Simulation summary

- W2MoSeS3Te2 (Cm): LDA (remark: doubtful: it includes the strain energy of another functional's geometry) energy of mixing from W2MoS4Te2 and W2MoSe4Te2 in the Cm structure -8.622 meV/atom